Simulation summary

Cd3SnSe3Te (space group Amm2, no. 38) / HSE06 hybrid DFT (remark: doubtful: it includes the strain energy of another functional's geometry) / energy of formation: -0.48 eV/atom